Calculated properties

| formula | symmetry | case | functional | energy relative to the unstrained cell [meV/atom] | uniaxial stress, positive in tension [GPa] |
|---|---|---|---|---|---|
| O$_{6}$Si$_{2}$Sn | C2 | +2% uniaxial strain along [100], other dimensions held | rigid-ion Morse (force field) | 1.034 | 1.197 |